| crystal | case | functional | remark | charge-state transition level (+2/+1) referenced to the VBM [eV] | charge-state transition level (+2/+1) under the CBM [eV] |
|---|---|---|---|---|---|
| tausonite (SrTiO$_3$) | substitutional iridium on the titanium site (Ir$_{Ti}$) | DD-RSH-CAM | spin-orbit coupling matters here, and is left out; less sure for a partly filled d or f shell | 1.79 | 2.48 |